Calculated properties

Ir3Si5 (P21/c) / RPBE//rev-vdW-DF2 / heat of formation at 298 K from harmonic phonons: -0.603 eV atom⁻¹
silicon, B interstitial (B_i), charge +1, C3v symmetry, local vibrational mode: the only one / RPBE at r²SCAN's lattice / harmonic wavenumber for a supercell of 64 lattice sites with single-k-point sampling: 698 1/cm
Mg-substituted ZnO in the layered hexagonal phase, kept flat, with Mg at 75% cation-site occupancy, stress-free, one quasi-random Mg36Zn12O48 cell / r²SCAN+rVV10 / mean Bader charge on Mg atoms: 1.74 e / mean Bader charge on Zn atoms: 1.29 e / mean Bader charge on O atoms: -1.63 e
ZrIrSi (Pnma), r2SCAN structure, axes b < a < c / PBEsol + Boltzmann transport with a constant mean free path (remark: not checked against measurements) / relative resistivity change in a transverse magnetic field (orbital effect, averaged over three axes, B times mean free path of 100 T nm): 1.2 % / relative resistivity change in a transverse magnetic field (orbital effect, averaged over three axes, B times mean free path of 1000 T nm): 35 % / relative resistivity change from orbital motion in a longitudinal magnetic field, averaged over three axes at Bℓ = 100 T nm: 0.77 % / relative resistivity change from orbital motion in a longitudinal magnetic field, averaged over three axes at Bℓ = 1000 T nm: 18 %
non-polar orthorhombic (Pbcn) HfO2 with Gd on 12.5% of the cation sites, Ti on 6.25% of the cation sites and compensating vacancies on 3.12% of the O sites, stress-free, one quasi-random Hf26Gd4Ti2O62 cell / HSE06 on r²SCAN+rVV10 geometries (remark: not checked against measurements; the polar phase is strongly distorted; 4f levels left out) / top of the occupied states relative to that of the polar Pca2_1 phase, anion-aligned: -0.29 eV / conduction band edge relative to that of the polar Pca21 phase, with levels aligned at the anions: 0.05 eV
gaseous ZnH(OEt), name: ethoxohydridozinc / ωB97M-V without VV10//ωB97X-D3(BJ) (remark: not checked against measurements) / static electronic polarizability (αxx + αyy + αzz)/3: 8.19 Å3
oxygen interstitial (O_i) in a-In-Ga-Zn-O with In:Ga:Zn = 2:1:3, at a site where it rests at charge 0 as a peroxide ion, with O bonded to In at 2.09 Å, In at 2.19 Å, and O bonded to In at 2.20 Å, Zn at 2.24 Å, Fermi level at the conduction band minimum, against ½O2 / HSE06 (relaxed in HSE06) (remark: a learned potential made the glass; not checked against measurements, and a related check on crystals missed; one site in one model) / energy required to form the defect in charge state 0: 0.98 eV / energy required to form the defect in charge state -1: 0.18 eV / energy required to form the defect in charge state -2: -0.94 eV
unsupported (111) nanosheet comprising 5 cationic layers of orthorhombic Pca21-HfO2, polar axis c, with 3 HCl taken up on each face per 45 Å² cell / LDA on r²SCAN+rVV10 geometries (remark: not checked against measurements; includes the effect of the field from its faces' net charge) / slab energy in excess of the bulk crystal and free HCl at 0 K, divided by the total area of both surfaces: -0.147 J m⁻² / total energy referenced to the bulk monoclinic (P21/c) crystal and isolated HCl molecules at T = 0 K: 7.5 meV per cation / energy of adsorption on the initially bare film, per HCl (negative when energetically favoured): -1.696 eV
B substituting for Si at the coincidence interface of C54 TiSi2(001) with Ti-terminated TiN(111), substituting for Si 4.1 Å from the interface plane, one solute atom per 1.38 nm², matched at 7:19 surface cells, rotated by 4.2°, TiN strained by -3.1% and -3.6%, with a the shortest axis and c the longest / r²SCAN (remark: not checked against measurements; an idealized interface, with no sites tried inside the TiN; the host has moments that may be an artifact; the interface was relaxed in a higher electronic state; the solute relaxes over 1 Å off that site) / bulk-to-segregation-site energy difference for the solute, substitutional in bulk TiSi2 as reference (negative = exothermic segregation): -0.82 eV
Pt2NiGe (Fmmm), r2SCAN structure, axes a < b < c / r²SCAN+SOC / Sharvin conductance per unit area through the (111) plane: 0.126 ×10¹⁵ S/m²
gas-phase dissociative electron attachment e⁻ + SnCp(OH) → SnCp + OH⁻ / PBE0-D3(BJ)//ωB97X-D3(BJ) (remark: not checked against measurements) / reaction threshold energy from thermochemistry at 0 K: 2.32 eV
amorphous In-Ga-Zn oxide (In:Ga:Zn = 2:1:2), In atom (with a share of the trapped electrons; neighbours O at 2.15, 2.18, 2.19, 2.24 and 2.41 Å; nearest metal Ga at 2.73 Å; 1.94 Å from the defect) at an O vacancy (charge 0; the missing O was bonded to 1 In and 2 Ga; nearest metals Ga at 1.2 Å, In at 1.9 Å, Ga at 2.1 Å, Ga at 3.3 Å and Zn at 3.4 Å) / HSE06 on r²SCAN geometries (remark: such values missed their lab check, which had only other elements; a learned potential made the glass; it may ionize in a larger cell; the sign means little, as η is near 1) / C_Q (e²qQ/h) of ¹¹⁵In: -150 MHz / asymmetry ηQ of the quadrupole coupling tensor: 0.99